{"formula": "orthorhombic NbRuCoAg", "sg": "No. 47", "xc": "r2SCAN+rVV10", "density of states within about 0.4 eV of the Fermi level [states/eV per atom]": 0.544, "spin polarisation near the Fermi level [%]": -18.21, "largest spin moment on one atom [μB]": 1.447}
{"formula": "tetragonal Ca2Cu3NiAs4", "sg": "No. 115", "case": "neutral vacancy on the As sublattice (V_As) (site 3 of 3), relative to the pure elements, supercell of 30 atoms", "xc": "rMS-RPBEl", "remark": "doubtful: it includes the strain energy of another functional's geometry", "formation energy [eV]": 2.99}
{"formula": "monoclinic ordered PtSe1.8Te0.2", "sg": "No. 8", "case": "2D sheet, 1L", "xc": "BEEF-vdW", "remark": "doubtful: it includes the strain energy of another functional's geometry", "formation energy [eV/atom]": -0.27}
{"formula": "trigonal IrCo", "sg": "No. 164", "xc": "DFT-PBEsol", "lattice constant a [Å]": 2.644, "lattice constant c [Å]": 8.256, "density [g/cm³]": 16.69, "mean distance to the nearest neighbour [Å]": 2.492, "shortest distance between two atoms [Å]": 2.418}
{"formula": "rhombohedral Y8SbTe4Se3", "sg": "No. 166", "case": "P dopant on a Te site (P_Te) (site 1 of 2), 1 in every 8 substituted", "xc": "DFT-r2SCAN", "lattice constant a [Å]": 8.463, "lattice constant c [Å]": 20.82, "mean distance from the doped site to its 6 nearest neighbours [Å]": 2.802, "change in volume per atom [%]": -1.883}
{"formula": "Ir3Co", "case": "film with its surfaces parallel to the (100) planes, ~8 Å thick, outermost Co replaced by Fe", "xc": "DFT-r2SCAN", "density of states within about 0.2 eV of the Fermi level [states/eV per atom]": 0.936, "largest spin moment on one atom [μB]": 3.394}
{"formula": "TaV5C4", "case": "(100) film, about 12 Å thick (on the ordered crystal's own axes), with W for the outermost V", "xc": "DFT-r2SCAN", "work function [eV]": 4.36}
{"formula": "tetragonal Cr2InS4", "sg": "No. 141", "xc": "DFT-r2SCAN", "lattice constant a [Å]": 7.343, "lattice constant c [Å]": 10.38}
{"formula": "GaNbO4", "sg": "Pnc2", "case": "(010) surface, 4.7 Å film", "xc": "DFT-HSE06", "calculated smallest direct gap [eV]": 5.187}
{"formula": "Ba3Ti2MnO9", "sg": "P-3m1", "case": "neutral O vacancy (next to 1 Mn and 1 Ti), 30-atom cell", "xc": "r2SCAN+rVV10", "calculated widest gap near the Fermi level [eV]": 0.965, "calculated gap between filled and empty levels [eV]": 0.965}
{"formula": "trigonal Co2N", "sg": "No. 162", "xc": "PET-OMat-S (machine-learned potential)", "formation energy [eV/atom]": 0.05}
{"formula": "monoclinic ordered MoSe0.25S0.5Te1.25", "sg": "No. 8", "xc": "rev-vdW-DF2", "energy of mixing from Mo4S3Te5 and Mo4Se3Te5 in the Cm structure [meV/atom]": -4.509, "hole mass (harmonic mean over directions) [m_e]": 1.624}
{"formula": "1T-PdSe2", "sg": "No. 164", "case": "2D sheet, 2-layer", "xc": "DFT (LDA)", "density of states within about 0.2 eV of the Fermi level [states/eV per atom]": 0.425}
{"formula": "monoclinic UCrO4(001) slab", "sg": "No. 14", "case": "film thickness 10.7 Å", "xc": "PBEsol+SOC", "net magnetic moment [μB/atom]": 0.61}
{"formula": "hexagonal BaCuBi", "sg": "No. 187", "xc": "DFT-r2SCAN", "density of states within about 0.2 eV of the Fermi level [states/eV per atom]": 0.197, "mean Fermi velocity [10⁵ m/s]": 2.000}
{"formula": "trigonal Sr6Ru3O14", "sg": "No. 143", "case": "Os dopant on a Ru site (Os_Ru) (site 2 of 3), 1 in every 6 substituted", "xc": "DFT-r2SCAN", "remark": "not the ground state; doubtful: two programs disagree under PBEsol", "density of states within about 0.4 eV of the Fermi level [states/eV per atom]": 0.192, "spin polarisation near the Fermi level [%]": -93.48, "net spin moment of the cell [μB]": 12, "largest spin moment on one atom [μB]": 1.751}
{"formula": "monoclinic RbCrCl3(110) slab", "sg": "No. 15", "case": "film thickness 12.0 Å", "xc": "vdW-DF2", "remark": "not the ground state", "ionization energy [eV]": 4.05}
{"formula": "monoclinic Mg2CdSe3(010) slab", "sg": "No. 9", "case": "film thickness 6.3 Å", "xc": "TASK", "electron affinity [eV]": 2.43}
{"formula": "PuRu2", "sg": "Fd-3m", "xc": "DFT-PBEsol", "lattice constant a [Å]": 7.394, "experiment": "a = 7.476 Å (MgCu2 type)"}
{"formula": "cubic Cs2TcBr6(110) slab", "sg": "No. 225", "case": "film thickness 11.1 Å", "xc": "DFT-HSE06", "density of states within about 0.2 eV of the Fermi level [states/eV per atom]": 0.592}
{"formula": "HfIn2", "sg": "I41/amd", "case": "(001) surface, 13.4 Å film", "xc": "DFT-r2SCAN", "density of states within about 0.2 eV of the Fermi level [states/eV per atom]": 0.387}
{"formula": "PbTe3", "sg": "P4/nmm", "case": "P substituting for Te (next to 6 Te), 1 in 24", "xc": "r2SCAN+rVV10+SOC", "remark": "doubtful", "density of states within about 0.4 eV of the Fermi level [states/eV per atom]": 0.420}
{"formula": "Zr2Pt2GaBi", "sg": "I-42d", "xc": "DFT-PBEsol", "elastic constant C13 [GPa]": 105.9, "elastic constant C33 [GPa]": 201.7, "elastic constant C44 [GPa]": 65.50, "Poisson's ratio (Hill average)": 0.317, "longitudinal speed of sound in a polycrystal [km/s]": 4.372, "transverse speed of sound in a polycrystal [km/s]": 2.264}
{"formula": "monoclinic PtTa2S6", "sg": "No. 12", "case": "P dopant on a S site (P_S) (site 1 of 3), 1 in every 18 substituted", "xc": "r2SCAN+D3(BJ)", "density of states within about 0.4 eV of the Fermi level [states/eV per atom]": 0.146}